crystal	symmetry	system	theory	average nearest-neighbor distance ⟨d_NN⟩ [Å]	slab thickness between the outermost nuclei [Å]	minimum atomic pair distance r_min [Å]
cubic AlTlFr2F6	Fm-3m	(110)-oriented surface, film thickness 12.9 Å	HSE	2.140	11.67	1.772